Within r2SCAN+rVV10, La$_2$InBi in Cmcm is found to have a quadrupole coupling size (Bi) of 76.5 MHz and a highest NQR line (Bi) of 12.7 MHz.